{"formula": "bare Ir(111)", "case": "surface Ir atom (bonded to 9 Ir, and to Hf of the adsorbate; 0.1 Å above the adsorbate-free surface's top heavy atom) beside the adsorbed product of the step Hf(NMe2)4 → Hf(NMe2)3* + NMe2*, coverage 0.98 per nm²", "xc": "r2SCAN ΔSCF on r2SCAN+rVV10 geometries", "remark": "its lab check passed, but had no case like this; the product may have lower forms", "E_B(Ir 4f7/2) (E_F = 0, calibrated to one experimental line) [eV]": 60.37, "Ir 4f7/2 CLS relative to the substrate component [eV]": -0.44, "Ir 4f7/2 initial-state shift vs. the substrate line [eV]": -0.58, "final-state component of the Ir 4f7/2 CLS (referenced to the substrate line) [eV]": 0.14}